Simulation summary

barium zirconium oxide (I4/mcm) (+6.75% shear deformation between [100] and [001]) was studied in DFT (r2SCAN), where its strong optical absorption onset E_onset at 10 μm⁻¹ equals 4.481 eV, its spectral reflectance at 589 nm equals 13.74 %, its index of refraction n for 589 nm light equals 2.178, its optical constant k at λ = 589 nm equals 0.000, its index of refraction n for 193 nm light equals 2.682 and its optical constant k at λ = 193 nm equals 1.087.